AuCuSn2 [Imm2], (010) surface, 16.0 Å film
functional: PBE
density of states within about 0.2 eV of the Fermi energy: 0.518 states/eV per atom

(110)-oriented tetragonal CoAgAl2 surface [P4/mmm], film 4.1 angstroms in thickness
functional: PBE
density of states within about 0.2 eV of the Fermi energy: 0.634 states/eV per atom
largest on-site spin moment: 0.670 μ_B

tetragonal Ti2HfCN2 [I4/mmm]
functional: PBEsol
density of states within about 0.2 eV of the Fermi energy: 0.375 states/eV per atom

Y2AlSi2 [Immm]
functional: PW91
density of states within about 0.2 eV of the Fermi energy: 0.473 states/eV per atom

(110)-oriented tetragonal ordered Hf0.5Ti0.5C surface [P4/mmm], film 8.9 angstroms in thickness
functional: PBEsol
density of states within about 0.2 eV of the Fermi energy: 0.175 states/eV per atom

NiSi, (001)-cut slab, approximately 8 Å thick, with Al on the outermost Si sites
functional: PBE
remark: doubtful
density of states within about 0.2 eV of the Fermi energy: 0.357 states/eV per atom

(11-20)-oriented hexagonal TaP surface [P-6m2], film 6.6 angstroms in thickness
functional: PBE
density of states within about 0.2 eV of the Fermi energy: 0.534 states/eV per atom

(001)-oriented delta-HfN surface, film 11.2 angstroms in thickness
functional: r²SCAN
density of states within about 0.2 eV of the Fermi energy: 0.277 states/eV per atom